Simulation summary

| Crystal | System | Method | Remark | Transition-state energy (relative to the free gas and the empty glass) [eV] |
|---|---|---|---|---|
| amorphous Zn2SiO4 | reaction Si-O + NH3 → Si-NH2 + H-O of one molecule with one Si-O bond, at one 1.65 Å bond picked for a low product, with the attacked Si bonded to 4 O, and the leaving O to 1 Si and 2 Zn at angles of 119° and 123° to the bond | rev-vdW-DF2 on r2SCAN+rVV10 geometries | barely checked against measurements; a learned potential made the glass; other bonds change too; probably about 0.2 eV too low, to judge by coupled cluster on molecules; the search is unsure in glasses with a metal | 1.64 |